Crystal & Functional & Remark & Reaction energy (each species adsorbed separately) [eV] \\
\hline
SiH3OH* dissociation to SiH2OH* + H* at the (110) surface of molybdenum & RPBE//rev-vdW-DF2 & not checked against measurements & -0.35 \\
the reaction Ru(CH3C(CH)C(CH2)CH3)(CO)3* → Ru(CO)3* + CH3C(CH)C(CH2)CH3* on Ru(10-15) & RPBE//rev-vdW-DF2 & this method puts whole depositions too far uphill & 0.01 \\